Relaxed structures from a DFT study of a 6-layer stack of WSe2 in AbA BcB CaC BcB AbA BcB stacking; sites lettered from the bottom, anions in capitals

They can include metastable forms, forms that only their symmetry keeps from distorting, and reference structures, such as a clean host or a free molecule. Many lattices were held, and may come from another functional.

A free-standing sheet (12 Se and 6 W atoms), relaxed in r2SCAN+rVV10:
18
Lattice="2.8606 -1.6516 0 2.8606 1.6516 0 0 0 51" pbc="T T F"
Se 0 0 7.327
W 1.907 0 8.994
Se 0 0 10.662
Se 1.907 0 13.929
W 3.814 0 15.596
Se 1.907 0 17.264
Se 3.814 0 20.531
W 0 0 22.198
Se 3.814 0 23.865
Se 1.907 0 27.132
W 3.814 0 28.8
Se 1.907 0 30.467
Se 0 0 33.735
W 1.907 0 35.403
Se 0 0 37.07
Se 1.907 0 40.341
W 3.814 0 42.009
Se 1.907 0 43.676

A free-standing sheet (12 Se and 6 W atoms), relaxed in rev-vdW-DF2:
18
Lattice="2.857 -1.6495 0 2.857 1.6495 0 0 0 51" pbc="T T F"
Se 0 0 7.415
W 1.905 0 9.101
Se 0 0 10.79
Se 1.905 0 13.974
W 3.809 0 15.661
Se 1.905 0 17.35
Se 3.809 0 20.532
W 0 0 22.22
Se 3.809 0 23.907
Se 1.905 0 27.091
W 3.809 0 28.78
Se 1.905 0 30.467
Se 0 0 33.651
W 1.905 0 35.339
Se 0 0 37.027
Se 1.905 0 40.211
W 3.809 0 41.899
Se 1.905 0 43.585

A free-standing sheet (12 Se and 6 W atoms), relaxed in optB86b-vdW:
18
Lattice="2.855 -1.6483 0 2.855 1.6483 0 0 0 51" pbc="T T F"
Se 0 0 7.375
W 1.903 0 9.061
Se 0 0 10.751
Se 1.903 0 13.949
W 3.807 0 15.636
Se 1.903 0 17.326
Se 3.807 0 20.523
W 0 0 22.212
Se 3.807 0 23.9
Se 1.903 0 27.098
W 3.807 0 28.788
Se 1.903 0 30.476
Se 0 0 33.674
W 1.903 0 35.363
Se 0 0 37.052
Se 1.903 0 40.251
W 3.807 0 41.939
Se 1.903 0 43.626

A free-standing sheet (12 Se and 6 W atoms), relaxed in LDA:
18
Lattice="2.8167 -1.6262 0 2.8167 1.6262 0 0 0 51" pbc="T T F"
Se 0 0 7.758
W 1.878 0 9.428
Se 0 0 11.102
Se 1.878 0 14.179
W 3.756 0 15.85
Se 1.878 0 17.524
Se 3.756 0 20.61
W 0 0 22.282
Se 3.756 0 23.955
Se 1.878 0 27.043
W 3.756 0 28.717
Se 1.878 0 30.388
Se 0 0 33.476
W 1.878 0 35.149
Se 0 0 36.822
Se 1.878 0 39.901
W 3.756 0 41.573
Se 1.878 0 43.244
